Calculated properties

compound  case  theory  remark  theoretical initial thin-slab band gap including surface states [eV]  HOMO level of the slab before the etch step (E_vac = 0) [eV]  E_LUMO − E_vac of the slab before reaction [eV]  theoretical transition-state bandgap of the thin slab with surface states [eV]  theoretical thin-slab band gap including surface states after the reaction step and removal of any gaseous product [eV]  E_HOMO − E_vac of the slab (after the step, any gaseous product desorbed) [eV]
a-SiO₂ with 4.1 surface OH sites per nm²  etch step (*O)SiF3 + NH3(g) → *OH + SiF3(NH2)(g) (NH3 breaking the last Si-O back bond; once the site has reacted with 2 HF), initial coordination shell of the reacting Si: 3 F at 1.56, 1.57 and 1.57 Å plus 1 O at 1.60 Å, scissile bond 1.60 Å, supercell area 1.45 nm²  HSE06-D3(BJ)//r2SCAN+rVV10  one patch of a glass that a learned potential made; one site of one small amorphous model; the surface is metastable, as it has a lower form  7.52  -9.15  -1.62  6.56  7.56  -8.95